Calculated properties

InGaZnO4 (space group R3m, no. 160) ((0001) biaxial strain, ε = +1.2%) was studied in PET-OMat-S (machine-learned potential) (remark: without LO-TO splitting), where its highest Γ-point phonon frequency equals 599 cm^-1.
Within MACE-MPA-0 (machine-learned potential), LiCoF4 (space group P21/c, no. 14) (-2% uniaxial strain parallel to [100]) (remark: not the ground state) is found to have an energy difference ΔE with respect to the unstrained lattice of 0.806 meV/atom and a uniaxial tensile stress (negative in compression) of -1.133 GPa.
Within DFT-LDA, Cd3Zn5 (space group Pmm2, no. 25) (at a pressure of 3 GPa) (remark: doubtful: it relaxed to a cell whose proportions differ from the given one's by over 8%) is found to have an atomic volume of 16.0 Å^3/atom.
SnSi3 (space group R3m) (on the lattice of GeSi3) was studied in GFN1-xTB (tight binding), where its lowest zone-centre optic mode frequency (negative when imaginary) equals 25.83 cm^-1.
Within DFT (PBE), ZnSiN2 (space group P3m1, no. 156) (+2% uniaxial strain parallel to [0001]) is found to have an a-axis length of 3.066 Å, a unit-cell parameter c of 5.371 Å, a mass per unit volume of 4.615 g/cm3, a ⟨dNN⟩ of 1.800 Å, a minimum first-shell coordination distance d_min of Si of 1.670 Å and a largest Si–ligand distance in the first coordination shell of 1.670 Å.
AlGa3Bi4 (space group P-43m, no. 215) was studied in DFT (PBE), where its electronic DOS in a window of about ±0.2 eV centered on the Fermi energy equals 0.085 states/eV per atom.
Mg2ZnO3 (space group P-3m1, no. 164) (-3.6% uniaxial strain parallel to [0001]) was studied in DFT (PBE), where its energy difference ΔE with respect to the unstrained lattice equals 11.47 meV/atom and its uniaxial tensile stress (negative in compression) equals -10.08 GPa.
Within DFT (PBE), a nanosheet of MgHgCl4 is found to have an E_form of -1.22 eV/atom.
Within DFT (PBEsol), a nanosheet of FeTe (remark: doubtful: the cells may be in different spin or electronic states, so their differences needn't come from the stated change) is found to have a ⟨dNN⟩ of 2.531 Å, a distance between the outermost atomic planes of 3.621 Å and an average Te-site bond length (4 nearest neighbors) of 2.541 Å.
InGaPAs (space group P-4m2, no. 115) ((001) biaxial strain, ε = +1.5%) was studied in PBE+SOC, where its electron band mass equals 0.03 m_0.
In2PAs (space group P-4m2, no. 115) (+2.25% uniaxial strain parallel to [001]) was studied in B3LYP, where its theoretical band gap equals 0.99 eV.
SnPb4SSe4 (space group I4mm) (-0.5% uniaxial strain along [100]) was studied in rev-vdW-DF2, where its energy difference ΔE with respect to the unstrained lattice equals 0.125 meV/atom and its uniaxial tensile stress (negative in compression) equals -0.234 GPa.
RuRh (space group R-3m, no. 166) was studied in DFT (PBEsol), where its atomic volume equals 13.5 Å^3/atom.
Within PBE+D3, CdZn3Se4 (space group P3m1, no. 156) is found to have an arithmetic mean of the Voigt and Reuss shear moduli of 20.15 GPa, a Hill-averaged Young's modulus of 54.60 GPa, a single-crystal elastic constant C11 of 89.32 GPa, a single-crystal elastic constant C12 of 52.30 GPa and a single-crystal elastic constant C13 of 42.43 GPa.
Within MACE-MPA-0+D3(BJ) (machine-learned potential), InAl7N8 (space group P3m1, no. 156) ((10-10) biaxial strain, ε = -1%) is found to have an energy difference ΔE with respect to the unstrained lattice of 2.341 meV/atom and an average in-plane stress (tensile positive) of -3.489 GPa.
Within DFT (PBEsol), CsHgAs3O6 (space group R3, no. 146) (remark: without LO-TO splitting) is found to have a highest Γ-point phonon frequency of 799 cm^-1.